* Al₇BN₈ (#8), tantalum-on-aluminum substitution, chemically ordered alloy, 4b site, 4 N neighbors, mean bond length 1.90 Å: DD-RSH-CAM nearest-neighbour Ta–N distance, charge state -2 2.02 Å, displacement of Ta from the lattice site in charge state -2 0.20 Å